Computed values

Crystal	Space group	System	Functional	Remark	γ_surf [J/m^2]
zircon-type LuPO4	I41/amd	(110) surface, 9.6 Å film	DFT (r2SCAN)	-	1.14
ordered Hf₀.₅Zr₀.₅O₂	P2₁/m	(010) facet, film thickness 3.6 Å	SevenNet-l3i5+D3(BJ) (machine-learned potential)	-	1.16
Ga2Al2SiO8	C2/m	(001) surface, 7.5 Å film	MACE-MPA-0+D3(BJ) (machine-learned potential)	-	1.57
γ-tellurium(IV) oxide	-	(010) facet, film thickness 10.2 Å	WC	doubtful: it includes the strain energy of another functional's geometry	0.34